First-principles data

r2SCANh predicts that Cd2Sn2GeTe3SeS (P3m1) (remark: without LO-TO splitting) has a maximum zone-center phonon frequency (no LO-TO splitting) of 252 cm-1.